[r²SCAN] BaPt(BO3)2 in R-3 (remark: without LO-TO splitting): highest optical phonon frequency at Γ = 1265 1/cm
[r2SCAN+rVV10] Ba2FeSbS5 in Pnma, at 600 K: frequency below which phonons contribute 50% of κ_L in 100 nm grains = 34 1/cm, frequency below which phonons contribute 90% of κ_L in 100 nm grains = 75 1/cm
[r²SCAN] double perovskite Ca2ScSbO6: frequency of the strongest IR mode = 617 1/cm, intensity of the strongest IR band = 818 km/mol, combined IR intensity of all vibrational modes = 8974 km/mol, highest polar LO phonon frequency = 752 1/cm
[r²SCAN] Nb3AlC2 in P6_3/mmc: average phonon frequency of the Nb atoms = 216 1/cm, average phonon frequency of the Al atoms = 243 1/cm, average phonon frequency of the C atoms = 599 1/cm
[HSE06 with spin–orbit coupling] Ag2CdSiTe3Se in Cm: thermopower S (undoped, T = 600 K) = -506 uV/K, thermopower S (undoped, T = 900 K) = -354 uV/K
[r2SCAN and HSE06] Ba7Bi(BO3)6 in R-3: electronic part of the relative permittivity (ε_el) = 3.48, ε_ionic = 9.35, refractive index n = 1.86, birefringence = 0.032, sub-bandgap reflectance = 0.091, electronic polarizability = 52.8 Å³ per formula unit
[r²SCAN] Na8SnP4 in Fd-3m: theoretical band gap = 0.98 eV
[r2SCAN and r2SCAN+rVV10] C12H18 in P-1: highest polar LO phonon frequency = 3124 1/cm
[r²SCAN] chalcopyrite BeSiN2, absolute temperature 300 K: phonon frequency below which 50% of the heat is carried = 218 1/cm, phonon frequency below which 90% of the heat is carried = 475 1/cm
[HSE06 with spin–orbit coupling] BiMgO(AsO4) in P-1, free holes: Seebeck coefficient (1e+18 cm⁻³ doping, 900 K) = 758 uV/K, Seebeck coefficient (1e+19 cm⁻³ doping, 900 K) = 560 uV/K, Seebeck coefficient (1e+20 cm⁻³ doping, 900 K) = 362 uV/K, Seebeck coefficient (1e+21 cm⁻³ doping, 900 K) = 165 uV/K
[r²SCAN] BaH2 in Pnma: vibrational free energy at 50 K = 93 meV atom⁻¹, vibrational free energy at 100 K = 90 meV atom⁻¹, vibrational free energy at 200 K = 78 meV atom⁻¹, vibrational free energy at 298 K = 61 meV atom⁻¹, vibrational free energy at 600 K = -21 meV atom⁻¹, vibrational free energy at 1000 K = -180 meV atom⁻¹
[r²SCAN] Cu2InAlSe2S2 in C2: maximum longitudinal piezoelectric coefficient e_33* = 0.19 C m⁻², longitudinal d_max = 2.4 pC/N, largest shear piezoelectric strain coefficient = 4.8 pC/N, hydrostatic d coefficient magnitude = 0.0 pC/N, effective g_33 along the optimum direction = 26.2 mV m/N, largest electromechanical coupling k_t² = 0.3 %
[r2SCAN+rVV10 and r2SCAN] GeBr2F10 in P2_1/c: α_e = 5.96, mean longitudinal optical phonon energy = 48 meV
[r²SCAN] GaAlS3 in Cc, absolute temperature 600 K: lattice contribution to the thermal conductivity = 3.7 W/m·K, isotopically pure lattice thermal conductivity = 3.7 W/m·K, κ_L at 100 nm grain size = 2.4 W/m·K, lattice component of thermal diffusivity = 2.0 mm²/s, isochoric heat capacity per unit volume = 1.81 MJ/(m³ K), anharmonic phonon linewidth as a percentage of phonon frequency (weighted by heat capacity) = 2.5
[HSE06 with spin–orbit coupling] La4N2Te2Se in C2/m, free holes: highest power factor normalised by the relaxation time at room temperature with a Seebeck coefficient of magnitude no less than 100 microvolts per K = 6.7 ×10¹⁰ W/(m K² s)
[r2SCAN+rVV10] KCoUSe3 in Cmcm, absolute temperature 300 K: median speed of heat-carrying phonons along the lowest-κ direction = 1.1 km s⁻¹, median phonon lifetime (heat-carrying modes, minimum-κ direction) = 23 ps
[r2SCAN with spin–orbit coupling] Sc3VO7 in C222_1, free holes: Seebeck coefficient (1e+18 cm⁻³ doping, 300 K) = 568 uV/K, Seebeck coefficient (1e+19 cm⁻³ doping, 300 K) = 371 uV/K, Seebeck coefficient (1e+20 cm⁻³ doping, 300 K) = 189 uV/K, Seebeck coefficient (1e+21 cm⁻³ doping, 300 K) = 90 uV/K
[r²SCAN] SrAl12O19 in P63mc (remark: without LO-TO splitting): highest optical phonon frequency at Γ = 888 1/cm
[r²SCAN] SrIn2O4 in Pnma: position of the strongest Raman peak = 529 1/cm, strongest Raman peak area as % of total spectral area = 30, absolute Raman efficiency of the dominant peak = 58 ×10⁻⁹ per cm per sr, Raman efficiency summed over all modes = 190 ×10⁻⁹ per cm per sr, isotropic average of the electronic dielectric tensor = 4.18
[r²SCAN] RbLiZn2O3 in P4_2/mnm: α_e = 1.73, electron-polaron binding energy E_b = 93 meV, electron polaron effective mass = 0.47 mₑ, α_h = 5.04, E_bind of the hole polaron = 285 meV, mean longitudinal optical phonon energy = 53 meV
[HSE06] Ni3Sb4O6F6 in I-43m: electronic part of the relative permittivity (ε_el) = 3.46, refractive index n = 1.86, birefringence = 0.000, sub-bandgap reflectance = 0.090, electronic polarizability = 28.6 Å³ per formula unit
[r²SCAN] MgSn2O3 in Pnma: √⟨u²⟩ per Cartesian component for Mg at 298 K = 0.094 angstrom, √⟨u²⟩ per Cartesian component for Sn at 298 K = 0.086 angstrom, √⟨u²⟩ per Cartesian component for O at 298 K = 0.093 angstrom
[r²SCAN] BaAuF6 in C2/m (remark: has imaginary modes; without LO-TO splitting): highest optical phonon frequency at Γ = 606 1/cm
[r²SCAN] LaGeBO5 stillwellite in P3_1: linear strain along a (%) per 1% increase in volume = 0.38, Δc/c_0 in percent at a ΔV/V_0 of 1% = 0.24